First-principles data

compound  case  functional  remark  initial-state Ga 1s core-level binding energy shift relative to the Ga average in the defect-free film [eV]  initial-state gallium 1s core-electron binding energy minus that of the same atom without the defect [eV]
amorphous Ga-Zn oxide (Ga:Zn = 1:1)  Ga atom (bonded to 5 O; 3.19 Å from the defect) at an O vacancy with one H 2.4 Å away (charge -1; as H on metal; the missing O was bonded to 1 Ga and 2 Zn; the metals nearest to the vacant site are Ga at 1.4 Å, Zn at 1.6 Å, Zn at 1.7 Å, Ga at 3.3 Å and Ga at 3.4 Å)  DFT-r2SCAN  not checked against measurements; a learned potential made the glass; metals trap two of the electrons; without the cell's charged background, about 0.2 eV higher per unit of positive charge; with the core hole its sign may differ  -0.14  -0.24
amorphous indium-gallium oxide (1:5 In:Ga)  Ga atom (bonded to 5 O; 3.69 Å from the defect) at an O vacancy (charge +2; the missing O was bonded to 3 Ga; nearest metals Ga at 1.8 Å, Ga at 1.9 Å, Ga at 3.3 Å, Ga at 3.5 Å and Ga at 3.6 Å)  DFT-r2SCAN  not checked against measurements; a learned potential made the glass; includes a lasting rearrangement of the glass; without the cell's charged background, about 0.2 eV higher per unit of positive charge; with the core hole its sign may differ  0.21  -0.03
amorphous gallium-zinc oxide (2:1 Ga:Zn)  Ga atom (bonded to 4 O and 1 H; to 5 O without the defect; 1.77 Å from the defect) at an O vacancy holding two H (charge 0; as two H on metals; the missing O was bonded to 2 Ga and 2 Zn; nearest metals Zn at 1.7 Å, Ga at 2.0 Å, Ga at 2.2 Å, Zn at 2.4 Å and Zn at 3.5 Å)  DFT-r2SCAN  not checked against measurements; a learned potential made the glass; with the core hole its sign may differ  0.11  0.33
amorphous Ga2O3 (a-Ga2O3)  Ga atom (bonded to 5 O; 3.89 Å from the defect) at interstitial H (charge +1; as a hydroxyl; nearest metals Ga at 2.4 Å, Ga at 2.5 Å, Ga at 3.0 Å, Ga at 3.1 Å and Ga at 3.2 Å)  DFT-r2SCAN  not checked against measurements; a learned potential made the glass; without the cell's charged background, about 0.2 eV higher per unit of positive charge; with the core hole its sign may differ  -0.01  0.13
amorphous gallium-zinc oxide (5:1 Ga:Zn)  Ga atom (bonded to 5 O; to 6 O without the defect; 3.11 Å from the defect) at interstitial H (charge -1; as H on metal; nearest metals Zn at 1.7 Å, Ga at 1.7 Å, Zn at 2.5 Å, Ga at 2.9 Å and Ga at 3.1 Å)  DFT-r2SCAN  not checked against measurements; a learned potential made the glass; usually not the lowest form at this charge; without the cell's charged background, about 0.2 eV higher per unit of positive charge; with the core hole its sign may differ  -0.36  -0.02
In-Ga-Zn oxide (amorphous, 1:4:1 metal atomic ratio)  Ga atom (neighbours O at 1.92, 2.00, 2.02 and 2.04 Å; H at 1.60 Å; nearest metal Ga at 2.91 Å; 1.6 Å from the defect) at an O vacancy holding one H (charge +1; as H on metal; the missing O was bonded to 1 In and 2 Ga; nearest metals Ga at 2.1 Å, In at 2.5 Å, Ga at 2.6 Å, Ga at 3.2 Å and Ga at 3.4 Å)  DFT-r2SCAN  not checked against measurements; a learned potential made the glass; without the cell's charged background, about 0.2 eV higher per unit of positive charge; with the core hole its sign may differ  0.11  0.15